| Compound | Symmetry | Case | Functional | net magnetization [μB per atom] |
|---|---|---|---|---|
| V3Co3SnGeSi2 | Pm | on the lattice of Mo3Co3SnGeSi2 | LDA | 0.00 |